Calculated properties

| Crystal | Space group | System | Functional | Remark | Result |
|---|---|---|---|---|---|
| CuZnO2 | P3m1 | (11-20) surface, 9.6 Å film | PBE+U | - | density of states within about 0.2 eV of the Fermi energy 0.593 states/eV per atom |
| nickel monosilicide (NiSi) | - | (001)-oriented film, about 11 Å thick | DFT (PBE) | - | density of states within about 0.2 eV of the Fermi energy 0.387 states/eV per atom |
| orthorhombic tantalum molybdenum selenide TaMoSe4 | Pmmn | two-dimensional crystal, 2 layers | optB88-vdW | - | density of states within about 0.2 eV of the Fermi energy 0.584 states/eV per atom |
| rhombohedral Ga2SbBi | R3m | - | DFT (PBE) | doubtful | density of states within about 0.2 eV of the Fermi energy 0.066 states/eV per atom |
| FeB-type TiSi | Pnma | (100) surface, 9.7 Å film | WC | - | density of states within about 0.2 eV of the Fermi energy 0.528 states/eV per atom |
| (11-20) hexagonal vanadium tungsten nitride VWN2 surface | P-6m2 | 5.7 Å film | DFT (PBE) | - | density of states within about 0.2 eV of the Fermi energy 0.682 states/eV per atom |
| W3Mo2 | Fmmm | - | r2SCAN meta-GGA | - | density of states within about 0.2 eV of the Fermi energy 0.482 states/eV per atom |
| (100) orthorhombic intermetallic Fe3CoNi3 surface | Imm2 | 3.7 Å film | DFT (PBEsol) | - | density of states within about 0.2 eV of the Fermi energy 1.229 states/eV per atom; spin polarization near the Fermi level -71.74 %; maximum local spin moment 2.819 μ_B |